First-principles data

Within r2SCAN on HSE06 geometries, substitutional Li on the Al site complexed with substitutional Mg on the Al site (Li_Al–Mg_Al) in w-AlN (charge 0, spin 3/2, about Cs symmetry, nucleus: Li with 4 N at 1.97 to 2.12 Å, part of the defect, 1.97 Å from the atom with the most spin) is found to have an isotropic hyperfine constant a(⁷Li) of -4.27 MHz, an axial component b of the ⁷Li hyperfine tensor (A∥ = A_iso + 2b) of -1.34 MHz, a C_Q(⁷Li) of 0.15 MHz and a net unpaired spin inside the atomic Voronoi polyhedron of 0.102 electrons.
Within DD-PBE0 on HSE06 geometries, substitutional B on the Mg site complexed with substitutional Li on the Mg site (B_Mg–Li_Mg) in MgO (Fm-3m, #225) (charge -1, spin 1/2, about Cs symmetry, nucleus: Li with 6 O at 2.06 to 2.18 Å and 1 B at 2.50 Å, part of the defect, 2.5 Å from the atom with the most spin) is found to have an isotropic hyperfine constant a(⁷Li) of 2.65 MHz, an axial component b of the ⁷Li hyperfine tensor (A∥ = A_iso + 2b) of 0.90 MHz, a C_Q(⁷Li) of 0.02 MHz and a net unpaired spin inside the atomic Voronoi polyhedron of 0.004 electrons.
Substitutional Li on the Ga site complexed with an O-site vacancy (Li_Ga–V_O) in beta-Ga2O3 (C2/m, #12) (charge -1, spin 1/2, on the O site with 3 Ga at a mean 1.91 Å and the Ga site with 6 O at a mean 2.00 Å, about C1 symmetry, nucleus: Li with 5 O at 1.93 to 2.25 Å, part of the defect, 3.45 Å from the atom with the most spin) was studied in DD-PBE0 on HSE06 geometries (remark: this charge is never the stable one), where its isotropic hyperfine constant a(⁷Li) equals 0.49 MHz, its axial component b of the ⁷Li hyperfine tensor (A∥ = A_iso + 2b) equals 1.11 MHz, its C_Q(⁷Li) equals -0.17 MHz and its net unpaired spin inside the atomic Voronoi polyhedron equals 0.034 electrons.